Calculated properties

When a Ga atom (bonded to 4 O; 2.71 Å from the defect) at interstitial H (charge -1; as H on metal; nearest metals Ga at 1.6 Å, Zn at 2.0 Å, Ga at 2.7 Å, Ga at 2.8 Å and Zn at 3.0 Å) in amorphous InGaZnO4 quenched at 3 K/ps is calculated with LAK on r²SCAN geometries (remark: such values missed their lab check; a learned potential made the glass; usually not the lowest form at this charge), the ⁷¹Ga QCC (C_Q) is 19.2 MHz.